trigonal Br₆MgSn₂ in P3̄1m, (101̄0) surface plane, 12.2 Å film / vdW-DF-C09 / electron affinity 3.72 eV
rhombohedral AsBrZn₂ in R3m, (112̄0) surface plane, 10.1 Å film / r²SCAN+rVV10 / electron affinity 3.99 eV
rutile germanium oxide in P4₂/mnm, (101) surface plane, 7.3 Å film / PBE / electron affinity 5.52 eV
orthorhombic CdSSe₄Zn₄ in Imm2, (100) surface plane, 4.1 Å film / PBE / electron affinity 3.55 eV